Sc(OH)3 in #148 | DFT-HSE06 | E_form: -2.0 eV atom⁻¹ [lab value: Sc(OH)3 (Im-3): formation enthalpy = -1364 kJ/mol, or -2.02 eV/atom (298.15 K)]
Mo2O3 in R-3c | DFT-r2SCAN | elastic shear modulus: 169 GPa | E-modulus: 425 GPa
Ra5YO6 in C2/m | DFT-r2SCAN | atomic volume: 21 Å³ per atom
CaRu2B2 in I4/mmm, interstitial O | DFT-r2SCAN | binding energy of an extra oxygen atom to the host lattice: 3.64 eV | change in cell volume induced by one extra oxygen atom: -1.4 Å^3 | difference in total cell magnetic moment (with minus without one interstitial O atom): 0.00 μ_B
Ag8CoSn3Te4S8(010) surface in #42 | DFT-r2SCAN | surface energy per unit area: 0.3 J/m^2
Hf2BN in #63 | DFT-r2SCAN | elastic shear modulus: 148 GPa | E-modulus: 365 GPa
Cu2In2TeS3 in C2 | DFT-HSE06 | theoretical E_gap: 1.1 eV
InS in #58, substitutional cadmium impurity at the indium site | the study of a defect (r²SCAN, against HSE06's band edges, with one trapped carrier's self-interaction removed) | impurity formation energy for a Fermi level at the center of the band gap: 0.85 eV
AlGeO3 in #162 | an optimally tuned hybrid (PBE-based, with a spin-orbit correction) | theoretical difference between the minimum direct gap and the fundamental gap with the optimally tuned hybrid functional: 0.00 eV
MgGa2GeN4 in #121, palladium interstitial | r²SCAN, against HSE06's band edges | donor energy level below the bottom of the conduction band: 0.36 eV | acceptor level position above Ev: 3.07 eV | ionization energy of the deepest defect level, measured from the nearer band edge: 1.35 eV
Zr4CN3(01-18) surface in #166 | DFT-r2SCAN | vacuum work function: 2.4 eV
Sr2Al2O5 in #46, magnesium interstitial | the study of a defect (r²SCAN, against HSE06's band edges) | ΔHf of the defect at EF = E_VBM + Eg/2 in its most favorable growth limit: 1.11 eV | midgap interstitial formation energy E_form relative to the elemental phase: 0.36 eV
CaAu4Sn12(211) surface in #204 | DFT-r2SCAN | surface energy per unit area: 0.6 J/m^2
Ca7FePt24O48 in #65 | DFT-r2SCAN | theoretical E_gap: 0.1 eV
Sc3BiO in #221 | r²SCAN+rVV10 | atomic volume: 18 Å³ per atom
AgMg2InTe4 in #121, substitutional cadmium impurity at the indium site | a hydrogen-like model (on r²SCAN+rVV10's band mass) (remark: a hydrogen-like estimate) | acceptor level position above Ev: 0.15 eV | ionization energy of the deepest defect level, measured from the nearer band edge: 0.15 eV
Ga3O3(AsO4) in R3m | r²SCANh | atomic volume: 11 Å³ per atom
ZnInPS in R3m | DD-r²SCANH with spin-orbit coupling | theoretical E_gap: 1.9 eV
Ba3Bi4 in Fdd2 | r²SCAN+rVV10 | atomic volume: 42 Å³ per atom
Mn6AgGeN2 in #123 | DFT-r2SCAN | atomic volume: 13 Å³ per atom
C5H8O4 in #14 | DFT-HSE06 | theoretical E_gap: 4.8 eV
ScCuIn2 in #139 | DFT-r2SCAN | incompressibility: 81 GPa
Os5ZnSi4(001) surface in #123 | RPBE (remark: on the Os side of (001), next to Os) | DFT-RPBE N2 dissociation barrier starting from the gas-phase molecule: 0.42 eV | RPBE energy barrier for N2 dissociation from the molecularly adsorbed state: 1.28 eV | transition-state energy ETS for dissociative adsorption of N2 with the RPBE functional: 0.418 eV | RPBE energy of N2 fragments coadsorbed on neighboring sites: -0.40 eV
Nd2Au2Zn15 in #166 | DFT-r2SCAN (remark: 4f moments left out) | net magnetization: 0.0 Bohr magnetons per atom